Task: estimate the transition-state theory on rev-vdW-DF2//r2SCAN+rVV10 result for the ligand transfer F* + SiCl4 → Cl* + SiFCl3, which hands Cl to the added Al atom (originally bonded to 5 F; already with 2 Cl in place of as many F) on α-AlF₃(01-12) with an added AlF₃ monomer (periodic surface cell, 1.92 nm² in area) (remark: r2SCAN+rVV10 missed its lab check on barriers; a higher saddle may lie on the way; the barrier may be largely the molecule's release from another site; the products lie above the transition state).
Answer: lg(r/s⁻¹) per free surface site at 150 °C, starting from the gas at a pressure of 1 Torr -2.5, lg(r/s⁻¹) per free surface site at 250 °C, starting from the gas at a pressure of 1 Torr -1.8, lg(r/s⁻¹) per free surface site at 350 °C, starting from the gas at a pressure of 1 Torr -1.3, log10 of the unimolecular rate constant in s⁻¹ at 150 °C, adsorbed state to transition state 3.7, log10 of the unimolecular rate constant in s⁻¹ at 250 °C, adsorbed state to transition state 5.4 and log10 of the unimolecular rate constant in s⁻¹ at 350 °C, adsorbed state to transition state 6.6

Q: What does r2SCAN+rVV10 give for interstitial Li in tellurium-I?
A: The QTAIM charge of the Li atom with the defect in the +1 charge state is 0.88 e.